Task: estimate the PW91 result for Ga₃N₂Sb [P6₃mc].
Answer: density of states N(E) averaged over approximately EF ± 0.4 eV 0.195 states/eV per atom

Task: estimate the LDA result for Nb₃TiO₈ (niobium titanium oxide) [P2/m].
Answer: density of states N(E) averaged over approximately EF ± 0.4 eV 0.462 states/eV per atom

Q: What does PBEsol give for the Au-In-Sn compound Au₉InSn₂ [P2] (+1.2% biaxial strain in the (001) plane)?
A: The density of states N(E) averaged over approximately EF ± 0.4 eV is 0.310 states/eV per atom and the mean biaxial stress (tension positive) is 1.161 GPa.

Q: What does PBEsol give for CaPb2 [P63/mmc] (on the lattice of CaIn2)?
A: The density of states N(E) averaged over approximately EF ± 0.4 eV is 0.463 states/eV per atom and the highest zone-center phonon frequency of the computed cell is 184.5 cm^-1.